A B_Be-v_O pair in wurtzite beryllia (charge state +1, C_3v symmetry) was studied in r2SCAN, where its mean distance from B to 3 O neighbours (for the defect's B) equals 1.532 Å and its net spin moment equals 0 μB.